DFT results

We ran GGA-PBEsol on the Br₂Cl₂CuRb₂ (100) surface (Cmce) (8.1 Å thick layer) (remark: doubtful) and found that its magnetization M is 0.14 μB/atom. We ran B3LYP on a substitutional sulfur impurity at the oxygen site (3-fold site) in ordered Sn₀.₅Si₀.₅O₂ (Cmmm) (site fraction 1/16) (remark: doubtful: the cell isn't fully relaxed) and found that its calculated largest Eg near the Fermi energy is 2.897 eV and its calculated energy separation between the highest filled and lowest empty states is 2.897 eV. When La2Sn5 (P2/m) is calculated with HSE, the electronic DOS in a window of about ±0.4 eV centered on the Fermi energy is 0.392 states/eV per atom. We ran SevenNet-l3i5 (machine-learned potential) on La2OS2 (Cmc21) and found that its lowest optical phonon frequency at Γ (imaginary shown as negative) is 66.90 1/cm.